Calculated properties

1. hexagonal SmRh3B2 [No. 191]: DFT-PBE shear modulus of elasticity 102.5 GPa, Young's modulus E 264 GPa
2. hexagonal Gd2TlN [No. 194]: DFT-r2SCAN shear modulus of elasticity 44 GPa, Young's modulus E 112 GPa
3. hexagonal Mg5Be2B12 [No. 191]: DFT-PBE shear modulus of elasticity 93 GPa, Young's modulus E 230 GPa
4. monoclinic Sc(HF2)F2 [No. 12]: DFT-r2SCAN shear modulus of elasticity 20 GPa, Young's modulus E 49 GPa